First-principles data

Task: estimate the MS-B86bl result for Zr-site Ta in Hf2Zr2Al3 (P6/mmm, No. 191) (site fraction 1/12) (remark: doubtful: it includes the strain energy of another functional's geometry).
Answer: substitution energy E_sub 0.83 eV

Q: What does HSE06 hybrid DFT give for Si-site Al (next to 6 Sc and 3 Zr) in ScZrSi (P31m, No. 157) (site fraction 1/18)?
A: The substitution energy E_sub is 1.64 eV.